{"compound": "MnPt(110) [P4/mmm]/BaB2Se6(001) [Cmce] interface", "method": "r2SCAN+rVV10 with HSE06 band edges", "remark": "this method failed a lab check: a barrier's change between two metals on one substrate", "n-SBH [eV]": 1.96, "p-SBH [eV]": 0.633}
{"compound": "β-Al0.25Ga1.75O3/β-Al0.5In0.25Ga1.25O3 on β-Ga2O3(−201)", "method": "a dielectric-dependent hybrid + SOC", "conduction band step from β-Al0.25Ga1.75O3 to β-Al0.5In0.25Ga1.25O3 [eV]": 0.0961, "calculated bandgap of β-Al0.25Ga1.75O3 [eV]": 5.25, "calculated bandgap of β-Al0.5In0.25Ga1.25O3 [eV]": 5.18}
{"compound": "BL Na2Sn(OH)6", "method": "r2SCAN+rVV10", "remark": "this method failed a lab check: normal stiffness", "perpendicular interlayer spring constant per unit area (k_⊥) [GPa/nm]": 125}
{"compound": "ScSi(001) [Cmcm]/RbHgF3(110) [Pm-3m] interface, coincidence cell 2", "method": "r2SCAN+rVV10 with HSE06 band edges", "remark": "this method failed a lab check: a barrier's change between two metals on one substrate", "n-SBH [eV]": 0.110, "p-SBH [eV]": 2.11}
{"compound": "SiC2N4(110) [Pn-3m]/SnO2(110) [P42/mnm] junction", "method": "r2SCAN+rVV10 with HSE06 band edges", "valence band step from SnO2 to SiC2N4 [eV]": 1.66, "conduction band step from SnO2 to SiC2N4 [eV]": 4.37}
{"compound": "Fm-3m TaC(100) on P-4m2 InGaSb2(001) [zincblende (100)]", "method": "r2SCAN+rVV10", "remark": "this method failed a lab check: work of separation", "interface separation energy [J/m^2]": 1.16}
{"compound": "Fe(110) on VN(110) (rock salt structure)", "method": "r2SCAN+rVV10", "work of interfacial separation per unit area [J/m^2]": 4.10, "min(W_sep, 2γ_metal) [J/m^2]": 4.10, "contact angle [deg]": 63.7, "interfacial spacing d [Å]": 1.75}
{"compound": "GaSe on BiOBr", "method": "HSE06 with r2SCAN's spin-orbit shift", "calculated bandgap of BiOBr [eV]": 3.08, "calculated bandgap of GaSe [eV]": 2.98}
{"compound": "SnNiLu", "space_group": "Pnma, orthorhombic", "method": "DFT (r2SCAN)", "shear modulus μ [GPa]": 47, "Young modulus [GPa]": 124}
{"compound": "Nb3Te(100) [Pm-3n]/AgAlS2(101) [I-42d]", "method": "r2SCAN+rVV10", "shortest distance across the interface [Å]": 2.46, "interface dipole [eV]": -1.05}
{"compound": "Ba3Nb2O8(01-12) [R-3m]/BaSnO3(110) [Pm-3m] junction", "method": "r2SCAN+rVV10 with HSE06 band edges", "valence band step from BaSnO3 to Ba3Nb2O8 [eV]": 0.108, "conduction band step from BaSnO3 to Ba3Nb2O8 [eV]": 3.71}
{"compound": "Pm-3m ErMg(111) on C2/c CaAl4O7(100)", "method": "r2SCAN+rVV10 with HSE06 band edges", "remark": "this method failed a lab check: a barrier's change between two metals on one substrate; 4f levels left out", "n-SBH [eV]": 1.05, "p-SBH [eV]": 4.83}
{"compound": "I4/mcm Fe2B(001) on Fm-3m TiC(100)", "method": "r2SCAN+rVV10", "interface separation energy [J/m^2]": 3.69, "shortest distance across the interface [Å]": 1.67, "work function of Fe2B minus that of TiC [eV]": 0.777}
{"compound": "Hf3Rh2In3", "space_group": "P-62m", "method": "DFT (r2SCAN)", "shear modulus μ [GPa]": 63, "Young modulus [GPa]": 162}
{"compound": "CaMg5Bi4", "space_group": "P-3m1", "method": "r2SCAN+rVV10", "W_ad on Mg(0001) (r²SCAN+rVV10) [J/m^2]": 0.58, "excess energy per unit area of the interface with magnesium (0001) at the r²SCAN+rVV10 level [J/m^2]": 0.56, "r2SCAN+rVV10 wetting ratio with Mg(0001)": 0.412}
{"compound": "ZnSnSb2(101) [I-42d]/SnO2(100) [P42/mnm] junction", "method": "r2SCAN+rVV10 with HSE06 band edges", "valence band step from SnO2 to ZnSnSb2 [eV]": 3.45, "conduction band step from SnO2 to ZnSnSb2 [eV]": 0.963}